Simulation summary

BaAu2SnTe4 (I222) by DFT-PBEsol → volume per atom 32.8 Å³/atom